Calculated properties

## CaLu2Co9 (space group R-3m), (10-11) slab
r²SCAN results
E_surf: 1.69 J m⁻²

## Ag2MgSiSe4 (space group Pc), (110) slab
r2SCAN+rVV10 results
E_surf: 0.38 J m⁻²

## Ag2MgSiS4 (space group I-42m), (103) slab
r²SCAN results
E_surf: 0.52 J m⁻²

## CNGS (calcium niobium gallium silicate), (10-10) slab
r²SCAN results
E_surf: 1.01 J m⁻²